DFT results

crystal; space group; case; theory; remark; result
Fr2K2OBr2; I4/mmm; on the lattice of Fr2K2OI2; PBEsol; doubtful; "average electronic part of the relative permittivity 2.985; long-wavelength index of refraction (isotropic average) 1.728"
GaAl4Sb5; I-4m2; -; PET-OMAD-S (machine-learned potential); -; "G_VRH 28.59 GPa; E_VRH 71.37 GPa; elastic tensor component C11 91.10 GPa; elastic tensor component C12 16.10 GPa; elastic tensor component C13 34.36 GPa; elastic tensor component C33 73.64 GPa"
Co5Ir; C2/m; -; PBEsol; -; "volumetric mass density 12.10 g/cc; avg. NN distance rNN 2.456 angstrom; unit cell dimension a 10.77 angstrom; b lattice parameter 2.532 angstrom; c 5.037 angstrom; conventional unit-cell parameter β 103.4 degrees"
Zr5Cd; P4/mmm; -; PET-MAD-S 1.6 (machine-learned potential); -; lowest optical-branch frequency at the BZ center (negative for an imaginary mode) 62.68 cm-1
LiYTe2; R-3m; -; PBEsol; -; bulk elastic modulus 36 GPa
Hg2Zn5S4Se3; R3m; -; r2SCAN; -; formation energy -0.69 eV atom⁻¹
Sr2LaHfO6; C2/m; -; HSE06; doubtful: a missing or small moment may come from starting with too little spin, or none; calculated band-gap energy 0.00 eV
ZrNbVN3; Cm; on the lattice of TaNbVN3; PBEsol; -; bulk resistivity at room temperature 28.3 μΩ-cm
Sc4SbAs3; Pm-3m; -; PBEsol; -; bulk elastic modulus 85 GPa
V5Fe; P4/mmm; -; r2SCAN; -; density of states N(E) averaged over approximately EF ± 0.2 eV 0.934 states/eV per atom
MnRuAuAl; F-43m; -; PBEsol; -; formation energy -0.18 eV atom⁻¹
MoPt5; P-62m; -; OFR2; -; density of states N(E) averaged over approximately EF ± 0.2 eV 1.180 states/eV per atom
InAl2As2Sb; Pm; on the lattice of GaAl2As2Sb; r2SCAN; -; calculated band-gap energy 0.71 eV
HfMoSi2C4; P3m1; -2% equibiaxial strain in (0001); LDA+SOC; doubtful: the average over energy may be far from the value at the Fermi level itself, and can even change the other way; density of states N(E) averaged over approximately EF ± 0.2 eV 0.403 states/eV per atom
dimanganese nitride; P63/mmc; P = 4 GPa; r2SCAN; without LO-TO splitting; highest optical phonon frequency at Γ 594 cm-1
In2GaBSbP3; Pmm2; -; PBEsol; -; bulk elastic modulus 75 GPa
ZrGaAl2; I4/mmm; P = 20 GPa; rVV10; -; "density of states N(E) averaged over approximately EF ± 0.2 eV 0.295 states/eV per atom; ⟨vF⟩ 6.716 10⁵ m/s"
B4PBiSb2; R3m; -; HSE06; -; lowest optical-branch frequency at the BZ center (negative for an imaginary mode) 69.20 cm-1
SrMgTi2O6; Fm-3m; -; LC-ωPBE; -; calculated band-gap energy 8.70 eV
FrNa2AsS4; I-42m; +2.25% equibiaxial strain in (100); HSE06; -; calculated band-gap energy 3.29 eV
MgPtPd2; P4/mmm; -2% biaxial strain in the (001) plane; PET-OMat-S (machine-learned potential); without LO-TO splitting; highest optical phonon frequency at Γ 262 cm-1
Cs3Rb3H3BrCl2; Cm; -; AM05; -; E_mix (ref. CsRbHCl and CsRbHBr, both R3m) 1.126 meV atom⁻¹
SnSb2S2Te2; R3m; +2.4% axial strain in the [1-100] direction; rVV10; without LO-TO splitting; highest optical phonon frequency at Γ 221 cm-1
NaCaLuH6; P-6; -; AK13; -; conduction-band effective mass 1.10 m₀